Simulation summary

compound  symmetry  case  method  result
Zr3N3ICl3  P-1, #2  -  r²SCAN+rVV10  atomic volume 22.1 Å^3/atom
ordered AgI0.5Br0.5  P4/mmm, #123  -  r²SCAN+rVV10  atomic volume 25.8 Å^3/atom
CuNaP  P63/mmc, #194  no spin  DFT (r2SCAN)  computed bandgap energy 0.00 eV
Na2AuO  Pnnm  -  DFT (r2SCAN)  crystallographic density Dx 6.28 g cm⁻³; energy relative to competing phases 52 meV/atom; cohesion energy 3.09 eV per atom
Nb4EuS5  P-6m2, #187  -  DFT (r2SCAN)  K0 134 GPa
CrMnGaC  R3m  -  DFT-PBE  formation enthalpy -0.12 eV per atom
MoSc2LiC2  P-6m2, #187  -  DFT (r2SCAN)  atomic volume 15.3 Å^3/atom
NbTa2EuO6  Immm, #71  -  DFT (r2SCAN)  K0 196 GPa
Fe2KAsO5  R3, #146  -  DFT (r2SCAN)  atomic volume 14.2 Å^3/atom
Fe3VO8H4  Cm, #8  -  r²SCAN+U  computed minimum vertical gap between the valence and conduction bands 1.29 eV
HgPbF4  Pmc21, #26  -  optB86b-vdW  atomic volume 14.6 Å^3/atom
NbLaN2I2  I4mm, #107  -  r²SCAN+rVV10  atomic volume 25.5 Å^3/atom